DFT results

According to HSE06-D3(BJ)//r²SCAN+rVV10, the reaction O-MoCl4* + HCOOH → O-MoCl3(O2CH)* + HCl (co-reactant's ligand exchange; following O-H* + MoCl5 → O-MoCl4* + HCl; the grafted Mo is bonded to one O of the surface) on α-cristobalite SiO2(101) with 4.9 single Si-OH groups per nm² (1.63 nm² supercell) (remark: r2SCAN+rVV10 missed its lab check on barriers; a lower path may exist) has a barrier height referenced to the adsorbed state of 0.93 eV, a transition state energy with respect to the isolated reactants of 0.12 eV and an Ea,rev (from adsorbed products) of 0.17 eV. At the RPBE//r²SCAN+rVV10 level, the etch step (*O)2(*SiCl)SiCl + HCl(g) → (*O)2SiCl2 + *SiHCl (HCl breaking the Si-Si dimer bond; O inserted in two of its back bonds) on Si(100)-(2×1), with one Cl on each dimer atom (1.18 nm² cell) (remark: r2SCAN+rVV10 missed its lab check on barriers) shows an E(TS) − E(adsorbed state) of 2.29 eV, a TS energy relative to separated reactants of 2.33 eV, an activation barrier in the reverse direction of 2.01 eV and an effective activation energy Ea,eff (largest uphill climb from any state to a later one) of 2.33 eV.